Simulation summary

At the r2SCAN+rVV10 level, tetragonal (P42/nmc) ZrO2 with Ca on 6.25% of the cation sites and compensating vacancies on 3.12% of the O sites (clamped to the polar phase's (001) plane at 0% biaxial strain, in its own lowest orientation, one quasi-random Zr30Ca2O62 cell) (remark: the tetragonal cell is distorted, and is tetragonal only on average) shows a Q$_{Bader}$(Ca), mean of 1.60 e, a Q$_{Bader}$(Zr), mean of 2.69 e and a Q$_{Bader}$(O), mean of -1.35 e.